| formula | symmetry | system | theory | remark | result |
|---|---|---|---|---|---|
| O adatom on Ir(111) precovered with 5.8 O atoms per nm² | - | 1.03 nm² cell | rev-vdW-DF2 | this method missed its lab check on clean surfaces | formation energy ΔE<sub>f</sub> with respect to gaseous H<sub>2</sub>O and H<sub>2</sub> 0.85 eV; change in E<sub>ads</sub> with respect to the pristine surface (positive = less strongly bound) 0.41 eV |
| gas-phase reaction Al(dmap)(CH3)2 → Al(CH3N(CH3)CHCH(CH3)O)(CH3) + CH4 | - | dmap: 1-dimethylamino-2-propoxide | ωB97M-V//PBE0-D3(BJ) | this method missed its lab check on main-group barriers | ΔH‡(298 K), single step 262.3 kJ mol⁻¹ |
| amorphous HfO<sub>2</sub> with 6.7 OH/nm² | - | reaction O-H* + Hf(MeCp)2Me2 → O-Hf(MeCp)2Me* + CH4 (Hf(MeCp)2Me2 = dimethylbis(methylcyclopentadienyl)hafnium), 1.19 nm² cell, gas at 10 Pa | transition-state theory on optB88-vdW//r2SCAN+rVV10 | r2SCAN+rVV10 missed its lab check on sticking probabilities; a higher saddle may lie on the way; an approximate top, which may be no true saddle; crowded by its periodic images; one patch of a glass that a learned potential made | log10(r<sub>net</sub> / s⁻¹) per site at 150 °C, competing reactions neglected 0.5; log10(r<sub>net</sub> / s⁻¹) per site at 250 °C, competing reactions neglected 2.1; log10(r<sub>net</sub> / s⁻¹) per site at 350 °C, competing reactions neglected 1.4; log10(r<sub>net</sub> / s⁻¹) per site at 450 °C, competing reactions neglected 0.8 |
| diffusion of the Mo vacancy in bulk C11b MoSi2 | - | - | RPBE | not checked against measurements | migration energy barrier 5.33 eV |
| cubic perovskite SrTiO<sub>3</sub> | - | Cr<sub>i</sub> center | HSE | a lower state may be missing; less sure for a partly filled d or f shell; an unsure finite-size correction; the host's gap is unsure; this method missed its lab check | (5+/4+) charge transition level above the VBM 0.84 eV; (5+/4+) charge transition level below the CBM 2.49 eV |
| alpha-quartz SiO<sub>2</sub> | - | H<sub>i</sub>-F<sub>i</sub>, charge 0 | r²SCAN | such values missed their lab check | ΔE<sub>B</sub>(O 1s) w.r.t. perfect bulk (initial-state approx., 1 atom, 3.5 Å from defect center) -0.16 eV; ΔE<sub>B</sub>(O 1s) w.r.t. perfect bulk (initial-state approx., 1 atom, 3.8 Å from defect center) 0.43 eV; ΔE<sub>B</sub>(O 1s) w.r.t. perfect bulk (initial-state approx., 1 atom, 4.2 Å from defect center) 0.10 eV; ΔE<sub>B</sub>(O 1s) w.r.t. perfect bulk (initial-state approx., 1 atom, 4.3 Å from defect center) -0.31 eV; ΔE<sub>B</sub>(O 1s) w.r.t. perfect bulk (initial-state approx., 1 atom, 4.5 Å from defect center) -0.25 eV; ΔE<sub>B</sub>(O 1s) w.r.t. perfect bulk (initial-state approx., 1 atom, 4.6 Å from defect center) -0.14 eV |
| dissociation of adsorbed SiBr<sub>3</sub>Cl into SiBr<sub>2</sub>Cl* and Br* on Si-terminated NbSi<sub>2</sub>(10-12) | - | - | optB88-vdW//rev-vdW-DF2 | the same calculation in rev-vdW-DF2 missed its lab check | E<sub>TS</sub> − E<sub>IS</sub>, with the adsorbed reactant as initial state 0.32 eV; apparent activation barrier, referenced to the gas-phase reactant -0.30 eV |
| MgO | Fm-3m | B on Mg's site, neutral, 1 unpaired electron, B relaxed off the site, 1e20 defects/cm³ | HSE06 (partly with r2SCAN force constants) + T-matrix and Boltzmann transport | the same calculation in r2SCAN missed its lab check; leaves out scattering by the defect's spin or reorientation | κ<sub>L</sub> reduction at 300 K 26 %; additional thermal resistivity at 300 K 6.3 m K/kW |
| aqueous [ZnF3(OH)]²⁻ | - | tetrahedral, singlet | ωB97M-V/SMD//B3LYP-D4 with no outer waters | - | HOMO level -9.866 eV; lowest unoccupied MO energy (orbital may be spatially diffuse) 0.966 eV; implicit solvation energy -906.9 kJ mol⁻¹; magnitude of the dipole moment with the center of mass as origin 2.36 D |
| NH<sub>2</sub>/NH-terminated β-Si<sub>3</sub>N<sub>4</sub>(0001) (6.0 NH<sub>2</sub> nm⁻², 6.0 NH nm⁻²) | - | band of the symmetric N-H stretch of hydrogen-bonded NH2 bonded to Si (one mode per cell) at the reacting site after the step Mo(CO)6 → Mo(CO)5* + CO, 1.5 nm² cell | rev-vdW-DF2 | not checked against measurements; the product may have lower forms | infrared intensity per cell for polarization perpendicular to the surface 1.6 km/mol |
| Y- and Nb-codoped o-ZrO<sub>2</sub> (Pca2₁), Y at 3.12% and Nb at 3.12% of the cation sublattice | - | stress-free, one quasi-random Zr30YNbO64 cell | HSE06 on r2SCAN+rVV10 geometries | not checked against measurements | computed E<sub>gap</sub> (counting any defect levels) 4.66 eV |
| low-density amorphous InGaZnO<sub>4</sub> (4.75 g/cm³) | - | Ga atom (bonded to 4 O; 3.89 Å from the defect) at an O vacancy holding two H (charge +2; as one H on metal and a hydroxyl; the missing O was bonded to 2 In and 1 Ga; nearest metals Ga at 1.7 Å, In at 2.0 Å, In at 2.4 Å, Ga at 3.3 Å and Zn at 3.8 Å) | r²SCAN | not checked against measurements; a learned potential made the glass; without the cell's charged background, about 0.2 eV higher per unit of positive charge; with the core hole its sign may differ | initial-state contribution to the Ga 1s binding energy shift from the average over Ga atoms in the defect-free film 0.19 eV; change in the atom's initial-state Ga 1s binding energy on introducing the defect 0.15 eV |
| atomic Si adsorbed on Ru(0001) precovered with 11.8 F per nm² | - | 1.02 nm² cell | optB88-vdW//rev-vdW-DF2 | the same calculation in rev-vdW-DF2 missed its lab check on clean surfaces | formation energy ΔE<sub>f</sub> with respect to gaseous SiH<sub>4</sub> and H<sub>2</sub> -0.16 eV; change in E<sub>ads</sub> with respect to the pristine surface (positive = less strongly bound) 0.97 eV |
| uncovered Mo(110) vs. NH<sub>2</sub>/NH-terminated amorphous Si<sub>3</sub>N<sub>4</sub> (4.3 and 4.3 per nm² respectively) | - | initial uptake of bis(tert-butylimido)bis(dimethylamido)molybdenum after the inhibitor butanal (100 Pa; a full layer wherever it stays), precursor at 10 Pa | transition-state theory on optB88-vdW//r2SCAN+rVV10 (no better than guessing on published processes) | r2SCAN+rVV10 missed its lab check on sticking probabilities; first steps on ideal surfaces, not a film's selectivity; one patch of a glass that a learned potential made; the slab has a lower form; this approach missed its lab check on selectivity; uptake on Mo(110) may be too low | log10(R_Mo(110)/R_Si<sub>3</sub>N<sub>4</sub>) for uptake at 150 °C -56.1; log10(R_Mo(110)/R_Si<sub>3</sub>N<sub>4</sub>) for uptake at 250 °C -45.8; log10(R_Mo(110)/R_Si<sub>3</sub>N<sub>4</sub>) for uptake at 350 °C -38.8 |
| Si(110) at 1 ML H coverage (one H on every top-layer Si) | - | reaction GeH4 → GeH3* + H* (opening one of the surface's Si-Si bonds), 1.25 nm² cell, gas at 10 Pa | transition-state theory on ωB97M-V//r2SCAN+rVV10 | r2SCAN+rVV10 missed its lab check on sticking probabilities; with estimated vibrations | log10[k(250 °C)/s⁻¹] for the adsorbed precursor state reacting -15.6 |
| the gas-phase dissociative electron attachment e⁻ + SnFCl3 → SnCl3⁻ + F | - | - | CCSD(T)//ωB97X-D3(BJ) | not checked against measurements | thermochemical onset at 0 K 0.58 eV |
| otherwise H-covered Ge(001)-2×1 | - | reaction SiH3* → SiH* + H2(g) (elimination from an adsorbed fragment; the group's H leaves with one of its own H atoms) at the two atoms of one dimer (Ge-SiH3 and Ge-H), 2.56 nm² cell | transition-state theory on ωB97M-V//r2SCAN+rVV10 with a CCSD(T) cluster correction | not checked against measurements | log10(k/s⁻¹) at 300 °C -6.4; log10(k/s⁻¹) at 400 °C -3.5; log10(k/s⁻¹) at 500 °C -1.3 |
| dissociation of adsorbed SiFI into adsorbed SiF and I on the Ni/Si-terminated NiSi(111) surface | - | - | harmonic transition-state theory on optB88-vdW//rev-vdW-DF2 | the same calculation in rev-vdW-DF2 missed its lab check on barriers; the surface itself rearranges; an adsorbate has partly split; the saddle has no imaginary mode on a rigid slab; the saddle is mainly another motion than the bond's breaking | log10(k<sub>f</sub>/s⁻¹) at 200 °C 10.5; log10(k<sub>f</sub>/s⁻¹) at 300 °C 10.8; log10(k<sub>f</sub>/s⁻¹) at 400 °C 11.0 |
| gaseous MoCl3(NCMe) | - | name: (acetonitrile)trichloromolybdenum | binary-encounter-Bethe (BEB) theory on Hartree-Fock orbitals with an ωB97M-V threshold | not checked against measurements; Hartree-Fock's electronic state may differ from DFT's | electron-impact total ionization cross section (TICS) at 50 eV 18.8 Å²; electron-impact total ionization cross section (TICS) at 70 eV 19.8 Å²; electron-impact total ionization cross section (TICS) at 100 eV 19.3 Å²; electron-impact total ionization cross section (TICS) at 200 eV 15.2 Å²; electron-impact total ionization cross section (TICS) at 500 eV 8.90 Å²; electron-impact total ionization cross section (TICS) at 1000 eV 5.38 Å² |
| amorphous In-Ga-Zn oxide (In:Ga:Zn = 5:1:3) | - | O atom (bonded to 1 Ga and 2 Zn; 2.65 Å from the defect) at an O vacancy holding one H (charge -1; as H on metal; the missing O was bonded to 1 Ga and 2 Zn; nearest metals Zn at 2.0 Å, Zn at 2.0 Å, Ga at 2.1 Å, In at 2.6 Å and Ga at 3.3 Å) | LAK on r2SCAN geometries | such values missed their lab check; a learned potential made the glass; metals trap two of the electrons, and in HSE06 such forms are almost never as stable as charge +1 | ¹⁷O quadrupole coupling C_Q (eQV_zz/h) 4.10 MHz |
| Be–Na pair (neutral atoms, isolated) | - | lowest electronic state found, classical scattering by the repulsive part of the potential, by centre-of-mass energy | scalar-relativistic PBE0 | not checked against measurements | diffusion cross section at 100 eV 1.34 Å²; diffusion cross section at 300 eV 0.656 Å²; diffusion cross section at 1000 eV 0.221 Å²; diffusion cross section at 3000 eV 0.0694 Å² |
| Nb | Im-3m | substitutional Si (Nb site) at the 1/2⟨111⟩ dislocation of screw character, Burgers vector 1/2⟨111⟩, line along ⟨111⟩, one defect per 8.5 Å of line | RPBE on PBEsol geometries | the same calculation in r2SCAN missed its lab check in other metals | defect–dislocation binding energy, positive for attraction 0.26 eV |
| AlN (wurtzite), Ca content 4.17% and Ti content 4.17% of cation sites | - | stress-free, one quasi-random Al44Ca2Ti2N48 cell | r2SCAN+rVV10 | this method missed its lab check | k_t² 8.1 % |
| zinc-blende CdS | F-43m | Al<sub>Cd</sub> center, with the pure elements as reservoirs | r2SCAN with HSE06 band edges | not checked against measurements | formation energy with the Fermi level at midgap -1.56 eV; favored charge state for the Fermi level at the gap center 1 e |
| Mo_Co in CoSi(100) (Co/Si-terminated, site depth 0.1 Å) | - | - | BEEF-vdW on rescaled rev-vdW-DF2 geometries | the same calculation in rev-vdW-DF2 missed its lab check on pure metals | E<sub>seg</sub> (vs. equivalent site 4.3 Å deep, negative when this site is preferred) -0.65 eV |
| InP | F-43m | slip by 1/2[1-10] on (111), in the shuffle set, under 2% compressive biaxial strain in the plane | PBEsol on r2SCAN geometries | not checked against measurements | unstable stacking energy, atoms relaxed laterally as well as along the fault normal 727 mJ/m² |
| amorphous MoO<sub>3</sub> with 4.1 OH/nm² (model of the native oxide on Mo) | - | reaction MoCl5 → MoCl4* + Cl*, 1.46 nm² cell, gas at 10 Pa | transition-state theory on HSE06-D3(BJ)//r2SCAN+rVV10 | r2SCAN+rVV10 missed its lab check on sticking probabilities; an upper limit; from a constrained structure, not a true saddle; its electronic state is in doubt; one patch of a glass that a learned potential made; the product can fall back, so it assumes a further step that takes 1 s; with estimated vibrations | log10(r<sub>net</sub> / s⁻¹) per site at 150 °C, competing reactions neglected 0.0; log10(r<sub>net</sub> / s⁻¹) per site at 250 °C, competing reactions neglected -2.6; log10(r<sub>net</sub> / s⁻¹) per site at 350 °C, competing reactions neglected -4.4; log10(r<sub>net</sub> / s⁻¹) per site at 450 °C, competing reactions neglected -5.7 |
| reaction Al(C2H5)(Cp)* → Al(Cp)* + C2H5* on Al/Co-terminated CoAl(110) | - | - | harmonic transition-state theory on RPBE//rev-vdW-DF2 | - | log10(k<sub>f</sub>/s⁻¹) at 200 °C -3.0; log10(k<sub>f</sub>/s⁻¹) at 300 °C -0.5; log10(k<sub>f</sub>/s⁻¹) at 400 °C 1.3; log10(k<sub>rev</sub>/s⁻¹) at 300 °C, per site at unit coverages -2.4 |
| fragmentation of a C6 chain adsorbed on Si-terminated TaSi<sub>2</sub>(10-12) into surface-bound CCCC and C2 | - | chain-C6: a chain of bare carbon atoms | rev-vdW-DF2 | this method missed its lab check | E<sub>TS</sub> − E<sub>IS</sub>, with the adsorbed reactant as initial state 1.35 eV |
| gaseous RhI2 | - | name: rhodium diiodide | B2GP-PLYP-D3(BJ)//ωB97X-D3(BJ) | not checked against measurements; probably a little low, as the bonds to iodine come out too short | anion VDE 3.70 eV |
| TaF5 + AlCl3 → AlCl3F + TaF4 reaction with all species adsorbed on Al-terminated Al3Ta(110) | - | - | harmonic transition-state theory on optB88-vdW//rev-vdW-DF2 | the same calculation in rev-vdW-DF2 missed its lab check on barriers | base-10 logarithm of the per-site forward rate constant in s⁻¹ at 200 °C and unit coverages 9.5; base-10 logarithm of the per-site forward rate constant in s⁻¹ at 300 °C and unit coverages 10.0; base-10 logarithm of the per-site forward rate constant in s⁻¹ at 400 °C and unit coverages 10.4; log10(k<sub>rev</sub>/s⁻¹) at 300 °C, per site at unit coverages 7.6 |
| otherwise clean Si(001)-(2×1) with a Ge top layer | - | reaction GeH2* → Ge* + H2(g) (elimination from an adsorbed fragment; the group's H leaves with one of its own H atoms) bridging the two atoms of one dimer (Ge and Ge), 2.36 nm² cell | transition-state theory on r2SCAN+rVV10 | not checked against measurements; the surface rearranged as it relaxed | log10(k/s⁻¹) at 400 °C 5.3; log10(k/s⁻¹) at 600 °C 7.1; log10(k/s⁻¹) at 800 °C 8.2; log10(k/s⁻¹) at 1000 °C 8.9 |